{"compound": "rhombohedral CaLa₂GeCl₄", "space_group": "R3̄m", "method": "r2SCAN+rVV10", "formation energy from the elements [eV per atom]": -2.29}
{"compound": "cubic cesium hexabromopalladate", "method": "DFT (r2SCAN)", "formation energy from the elements [eV per atom]": -1.19}